Simulation summary

The reaction O-Co(C5H5)* + H2S → O-Co(SH)* + CpH (co-reactant's ligand exchange; following O-H* + CoCp2 → O-Co(C5H5)* + CpH; the grafted Co is bonded to one O and one OH of the surface) on SiO$_2$(101) surface (α-cristobalite) bearing 4.9 OH/nm² as single silanols (lateral cell area of 1.63 nm²) was studied in r2SCAN+rVV10 (remark: this method missed its lab check on barriers; a higher saddle may lie on the way; a spin crossing wasn't calculated; its electronic state is in doubt; the reference surface isn't in its lowest form), where its E$_{TS}$ relative to separated reactants equals -0.43 eV.

The reaction Ge-O + HBr → Ge-Br + H-O of one molecule with one Ge-O bond in GeO$_2$ glass (attack on Ge bonded to 4 O, cleaving one typical 1.75 Å bond to O that bridges 2 Ge at 135°) was studied in PBE0-D3(BJ) on r2SCAN+rVV10 geometries (remark: barely checked against measurements; a learned potential made the glass; other bonds change too; probably about 0.2 eV too low, to judge by coupled cluster on molecules; the highest of 2 saddles; the attacked bond doesn't fully break), where its E$_{TS}$ (vs. free gas + empty glass) equals 0.78 eV and its reaction barrier measured from the molecule's most stable state beside the bond equals 1.23 eV.

The reaction Si-O + H2 → Si-H + H-O of one molecule with one Si-O bond in BSG oxide with a 4:15 B-to-Si atomic ratio (simulation cell Si$_{30}$B$_8$O$_{72}$) (single site chosen for low TS energy, bond length: 1.62 Å, attacked Si coordination: 4 O, leaving O coordination: 1 B + 1 Si, bond angle at that O: 136°) was studied in PBE0-D3(BJ) on r2SCAN+rVV10 geometries (remark: barely checked against measurements; the glass is a bond-switching model; probably about 0.2 eV too low, to judge by coupled cluster on molecules), where its E$_{TS}$ (vs. free gas + empty glass) equals 2.24 eV and its reaction barrier measured from the molecule's most stable state beside the bond equals 2.38 eV.

Within r2SCAN on r2SCAN+rVV10 geometries, the reaction Se-Se + H2 → Se-H + H-Se of one molecule with one Se-Se bond in amorphous As2Se3 (lowest found in a search over such bonds) (remark: barely checked against measurements; a learned potential made the glass; probably about 0.2 eV too low, to judge by coupled cluster on molecules) is found to have an E$_{TS}$ (vs. free gas + empty glass) of 1.42 eV.

Within rev-vdW-DF2 on r2SCAN+rVV10 geometries, the reaction Ge-Se + H2O → Ge-OH + H-Se of one molecule with one Ge-Se bond in amorphous GeSe (at one 2.37 Å bond picked as typical, with the attacked Ge bonded to 2 Se and 2 Ge, and the leaving Se to 2 Ge at an angle of 107° to the bond) (remark: barely checked against measurements; a learned potential made the glass; probably about 0.2 eV too low, to judge by coupled cluster on molecules; the highest of 2 saddles) is found to have an E$_{TS}$ (vs. free gas + empty glass) of 1.48 eV.

Within r2SCAN on r2SCAN+rVV10 geometries, the reaction Si-C + H2S → Si-SH + H-C of one molecule with one Si-C bond in amorphous silicon oxycarbide with 9% C and no H (modelled as Si42C10O64) (at one 1.97 Å bond picked for a low product, with the attacked Si bonded to 3 O and 1 C, and the leaving C to 4 Si at angles of 100°, 110° and 111° to the bond) (remark: barely checked against measurements; the glass is a bond-switching model; probably about 0.2 eV too low, to judge by coupled cluster on molecules; the highest of 2 saddles) is found to have an E$_{TS}$ (vs. free gas + empty glass) of 2.13 eV and a reaction barrier measured from the molecule's most stable state beside the bond of 2.28 eV.

Within PBE0-D3(BJ) on r2SCAN+rVV10 geometries, the reaction Si-C + HCl → Si-Cl + H-C of one molecule with one Si-C bond in non-crystalline SiCN hydrogenated to 21 at.% H (cell formula Si$_{46}$N$_{32}$C$_{26}$H$_{28}$) (one 1.94 Å bond chosen for a low-energy saddle point, first shell 2 N + 2 C around the attacked Si and 4 Si around the leaving C, whose remaining bonds make angles of 85°, 91° and 134° with that bond) (remark: barely checked against measurements; the glass is a bond-switching model; this glass's gap and easiest reactions may be those of defects; probably about 0.2 eV too low, to judge by coupled cluster on molecules; the highest of 2 saddles; a higher saddle may lie on the way) is found to have an E$_{TS}$ (vs. free gas + empty glass) of 0.71 eV and a reaction barrier measured from the molecule's most stable state beside the bond of 1.31 eV.

The reaction Nb-O + NH3 → Nb-NH2 + H-O of one molecule with one Nb-O bond in Nb$_2$O$_5$ glass (attack on Nb bonded to 7 O, cleaving one typical 2.05 Å bond to O that bridges 2 Nb at 110°) was studied in r2SCAN+rVV10 (remark: barely checked against measurements; a learned potential made the glass; other bonds change too; probably about 0.2 eV too low, to judge by coupled cluster on molecules; the search is unsure in glasses with a metal; the attacked bond doesn't fully break), where its E$_{TS}$ (vs. free gas + empty glass) equals 1.36 eV.

Within r2SCAN+rVV10, the reaction O-H* + SiHCl3 → O-SiHCl2* + HCl (first ligand exchange) on a-InGaZnO$_4$ (6.9 OH/nm²) (lateral cell size 1.16 nm²) (remark: this method missed its lab check on barriers; a higher saddle may lie on the way; one patch of a glass that a learned potential made) is found to have a TS energy relative to isolated reactants of -0.33 eV and an E(TS) − E(adsorbed products) of 0.84 eV.

The reaction Ge-S + H2 → Ge-H + H-S of one molecule with one Ge-S bond in GeS$_2$ glass (typical-bond average, N = 3) was studied in r2SCAN on r2SCAN+rVV10 geometries (remark: barely checked against measurements; a learned potential made the glass; probably about 0.2 eV too low, to judge by coupled cluster on molecules), where its E$_{TS}$ (vs. free gas + empty glass) equals 2.13 eV and its reaction barrier measured from the molecule's most stable state beside the bond equals 2.01 eV.

Within rev-vdW-DF2 on r2SCAN+rVV10 geometries, the reaction Sn-O + CH3OH → Sn-OCH3 + H-O of one molecule with one Sn-O bond in amorphous SnO2 (at one 1.92 Å bond picked for a low transition state, with the attacked Sn bonded to 6 O, and the leaving O to 2 Sn at an angle of 140° to the bond) (remark: barely checked against measurements; a learned potential made the glass; other bonds change too; probably about 0.2 eV too low, to judge by coupled cluster on molecules; the search is unsure in glasses with a metal; the attacked bond doesn't fully break) is found to have an E$_{TS}$ (vs. free gas + empty glass) of 1.33 eV.

Within HSE06-D3(BJ)//r2SCAN+rVV10 with a ωB97M-V cluster correction, the reaction SiH3(g) + H* → SiH4(g) (abstraction by a radical) at a surface Si atom that is rebonded to a step on Si(001)-(2×1):H with rebonded SB steps (lateral cell area of 4.73 nm²) (remark: r2SCAN+rVV10 missed its lab check on barriers; a barrierless path may exist) is found to have an E$_{TS}$ relative to separated reactants of -0.08 eV and a reverse activation barrier measured from the adsorbed final state of 0.76 eV.

Within r2SCAN+rVV10, the reaction Si-O + HBr → Si-Br + H-O of one molecule with one Si-O bond in Si$_4$O$_5$N$_2$ glass (one typical bond, r = 1.66 Å, θ(Si–O–Si) = 93°, nearest neighbors of attacked Si: 3 O and 1 N, of leaving O: 2 Si) (remark: barely checked against measurements; a learned potential made the glass; probably about 0.2 eV too low, to judge by coupled cluster on molecules; the attacked bond doesn't fully break) is found to have an E$_{TS}$ (vs. free gas + empty glass) of 2.12 eV and a reaction barrier measured from the molecule's most stable state beside the bond of 0.76 eV.

The reaction Si-H + HCl → Si-Cl + H2 of one molecule with one Si-H bond in Si-rich a-SiN:H with 13 at.% H (Si$_{52}$N$_{56}$H$_{16}$ model) (for one typical 1.49 Å Si–H bond, with the attacked Si bonded to 1 H, 1 N and 2 Si, and the leaving H to 1 Si) was studied in rev-vdW-DF2 on r2SCAN+rVV10 geometries (remark: barely checked against measurements; the glass is a bond-switching model; probably about 0.2 eV too low, to judge by coupled cluster on molecules), where its E$_{TS}$ (vs. free gas + empty glass) equals 1.37 eV and its reaction barrier measured from the molecule's most stable state beside the bond equals 1.44 eV.

The reaction Si-CH3 + CH3OH → Si-OCH3 + CH4 of one molecule with one Si-CH3 bond in porous OSG low-k dielectric (SiCOH) with Si:CH3 = 3:2 (represented by Si$_{27}$C$_{18}$O$_{45}$H$_{54}$) (attack at the Si of one SiO3C1 unit, 1.83 Å bond taken as typical, leaving C attached to 3 H and 1 Si at 110°, 110° and 112° to this bond) was studied in r2SCAN+rVV10 (remark: barely checked against measurements; the glass is a bond-switching model; probably about 0.2 eV too low, to judge by coupled cluster on molecules), where its E$_{TS}$ (vs. free gas + empty glass) equals 1.59 eV and its reaction barrier measured from the molecule's most stable state beside the bond equals 2.10 eV.

The etch step (*Ge)GeF3 + Br(g) → *Ge• + GeBrF3(g) (Br• breaking the last Ge-Ge back bond; once the site has reacted with 2 F2) on Ge(100)-(2×1), with one F on each dimer atom (1.28 nm² cell) was studied in rev-vdW-DF2//r2SCAN+rVV10 (remark: r2SCAN+rVV10 missed its lab check on barriers; a barrierless path may exist; any barrier to the etchant's arrival is left out; its electronic state is in doubt; semilocal DFT tends to lower or remove radicals' barriers; the saddle covers only a later part of the step; without the halogen atom's spin-orbit coupling), where its transition state energy with respect to the separated reactants equals -1.29 eV.